{"formula": "Fe4O5F3", "sg": "Pc", "xc": "r2SCAN+U", "shortest Fe–O bond length [Å]": 1.85, "shortest Fe–F bond length [Å]": 1.97}
{"formula": "DyPS4", "sg": "I41/acd, no. 142", "xc": "r2SCAN meta-GGA", "shortest P–S bond length [Å]": 2.03, "shortest Dy–S bond length [Å]": 2.81}
{"formula": "LaAu2GeSi", "sg": "I4mm", "xc": "r2SCAN meta-GGA", "shortest Ge–Si bond length [Å]": 2.42, "shortest Au–Si bond length [Å]": 2.53, "shortest La–Ge bond length [Å]": 3.32}
{"formula": "Sr2VCl6", "sg": "P21/c, no. 14", "xc": "r2SCAN+U+rVV10", "shortest V–Cl bond length [Å]": 2.46, "shortest Sr–Cl bond length [Å]": 2.90}
{"formula": "AgCuSe2", "sg": "Immm, no. 71", "xc": "r2SCAN+rVV10", "shortest Cu–Se bond length [Å]": 2.41, "shortest Ag–Se bond length [Å]": 2.68}
{"formula": "Ba5IrSb2", "sg": "Pnma, no. 62", "xc": "r2SCAN+rVV10", "shortest Ba–Ir bond length [Å]": 2.97, "shortest Ba–Sb bond length [Å]": 3.50}
{"formula": "Ca2YbTe3", "sg": "P-3m1", "xc": "r2SCAN+rVV10", "shortest Yb–Te bond length [Å]": 3.14, "shortest Ca–Te bond length [Å]": 3.16}
{"formula": "YScIr2", "sg": "Cmmm", "xc": "r2SCAN meta-GGA", "shortest Sc–Ir bond length [Å]": 2.87, "shortest Y–Ir bond length [Å]": 2.87}